Simulation summary

| Crystal | Symmetry | Case | Theory | Result |
|---|---|---|---|---|
| HfW24O50 | P1 | - | r2SCAN+U | atomic volume 11 Å3/atom |
| Li2AlBS4 | I-4 | temperature: 300 | Boltzmann equation in r2SCAN | average lattice thermal conductivity at room temperature from the Boltzmann transport equation with r2SCAN 15.02 W/mK; lattice thermal conductivity along the least conductive direction at room temperature (r2SCAN) 14.2 W/mK; anisotropy factor κ_lat(max)/κ_lat(min) at room temperature from the BTE with the r2SCAN meta-GGA 1.16; r2SCAN BTE mode-averaged phonon linewidth normalized by frequency at room temperature 0.87 %; wave-like tunneling fraction of the lattice thermal conductivity at room temperature from the Boltzmann transport equation with r2SCAN 1.06 % |
| (BF3)(SOF2)(CF4)2 | P1 | gap: G0W0 | the Bethe-Salpeter equation (on r2SCAN's bands, from G0W0's gap) | computed energy of the lowest optically active exciton (with Eg from G0W0) 6.19 eV |
| weberite Ca2Sb2O7 | - | - | a calculation of effective masses (r2SCAN on HSE06's structure, without spin-orbit coupling) | energy separation between the CBM and the opposite-spin conduction band edge 0.00 eV; splitting between the lowest and next conduction bands at the conduction band minimum 3.10 eV; minimum energy spacing between the highest and second-highest valence bands near the band edge 0.03 eV; mh* along the lightest direction 1.54 m₀; maximum eigenvalue of the hole effective-mass tensor 8.80 m₀; magnitude of the exchange splitting of the valence band edge 0.00 eV |
| Sc3Rh4Al | R-3m | - | DFT (r2SCAN) | ρ 7.60 g/cm3; energy relative to competing phases 21 meV/atom; cohesive energy of the solid 5.78 eV atom⁻¹; DOS at the Fermi level 0.18 per eV per atom |
| Ru4RhPdAg6Zn3Ge2Si | P4mm | - | DFT-PBEsol | electrical resistivity due to phonon scattering at room temperature along the least resistive direction 6.75 micro-ohm cm; maximum-to-minimum directional resistivity ratio 10.21; Ziman resistivity ρe-ph at T = 77 K 1.62 micro-ohm cm; phonon-limited (1/ρ)(dρ/dT) at room temperature 0.359 % per K; electron momentum relaxation time at room temperature (Drude model) 18.4 fs; DFT-PBEsol intraband plasma frequency 5.24 eV |
| Ca3V2O8 | C2/c | - | hybrid DFT (HSE06) | total magnetic moment per atom 0.0 μB/atom |
| CaNiBN | P4/nmm | spin-orbit: if heavy | anisotropic Eliashberg theory in r2SCAN | anisotropic Eliashberg Tc with the r2SCAN functional (incl. SOC correction, if any) 0.7 K |